r²SCAN+rVV10 run on Zn-W co-doped wurtzite GaN with 37.5% Zn and 12.5% W on the cation sites, stress-free, one quasi-random Ga24Zn18W6N48 cell finished: density = 6.712 g/cm³
DFT-PBEsol run on Ni₄₅Al₃₀O₂₅ with an amorphous structure, melt-quenched, begun with parallel moments (remark: its elements have begun to separate, so it may depend on the cell's size; a learned potential made the glass) finished: density = 5.57 g/cm³
rev-vdW-DF2 run on solid Er(C11H20N2)(C11H19N2)3 (C11H20N2 has SMILES CC(C)(C)c1cc(C(C)(C)C)[nH]n1, C11H19N2 has SMILES CC(C)(C)c1cc(C(C)(C)C)[n-]n1), molecular crystal, space group P21/c, 4 formula units per primitive cell finished: density = 1.269 g/cm³, lattice constant along the unique axis = 10.418 Å
DFT-PBEsol run on cubic ZrN in Fm3̄m, fluorine atoms randomly occupying nitrogen lattice sites, 12.0 per 100 lattice sites, or 24% of the N sites (remark: many defects may have changed form on relaxing) finished: density = 7.07 g/cm³, volume change from the perfect crystal with as many sites (uncertain by 0.5 points or more) = 5.8 %
r²SCAN+rVV10 run on polar orthorhombic (Pca21) Hf₀.₅Zr₀.₅O₂ with Ge on 6.25% of the cation sites and Ce on 6.25% of the cation sites, stress-free, one quasi-random Hf14Zr14Ge2Ce2O64 cell finished: density = 7.997 g/cm³, effective polar phonon frequency = 286 cm-1
DFT-PBEsol run on hexagonal Ru in P6₃/mmc, magnesium atoms randomly occupying ruthenium lattice sites, 3.1 per 100 lattice sites finished: density = 12.3 g/cm³, volume change from the perfect crystal with as many sites (uncertain by 0.5 points or more) = 0.5 %
r²SCAN+rVV10 run on Si/Ce co-doped tetragonal Hf₀.₅Zr₀.₅O₂ (P42/nmc) with 6.25% Si and 6.25% Ce on the cation sites, stress-free, one quasi-random Hf14Zr14Si2Ce2O64 cell (remark: the tetragonal cell is distorted, and is tetragonal only on average) finished: density = 7.886 g/cm³
DFT-PBEsol run on cubic CoSi₂ in Fm3̄m, tin atoms randomly occupying silicon lattice sites, 2.9 per 100 lattice sites, or 4% of the Si sites finished: density = 5.33 g/cm³, volume change from the perfect crystal with as many sites (uncertain by 0.5 points or more) = 2.2 %
rev-vdW-DF2 run on solid Mg2(C10H18N2P)4 (C10H18N2P has SMILES CC(C)(C)c1n[n-]c(C(C)(C)C)p1), molecular crystal, space group P21/c, 2 formula units per primitive cell, an ordered model of a disordered crystal finished: density = 1.163 g/cm³, lattice constant along the unique axis = 12.912 Å
DFT-PBEsol run on cubic Mo in Im3̄m, copper atoms randomly occupying molybdenum lattice sites, 3.0 per 100 lattice sites finished: density = 10.4 g/cm³, volume change from the perfect crystal with as many sites (uncertain by 0.5 points or more) = -0.6 %
r²SCAN+rVV10 run on La/H co-substituted polar orthorhombic Hf₀.₅Zr₀.₅O₂, La at 3.12% of the cation sublattice and H at 1.56% of the anion sublattice, stress-free, one quasi-random Zr16Hf15LaO63H cell finished: density = 8.111 g/cm³, effective polar phonon frequency = 309 cm-1
DFT-PBEsol run on cubic Mo₃Al in Pm3̄n, oxygen atoms inserted at random interstitial positions, 3.1 per 100 lattice sites finished: density = 8.71 g/cm³, volume change from the perfect crystal with as many sites (uncertain by 0.5 points or more) = 2.2 %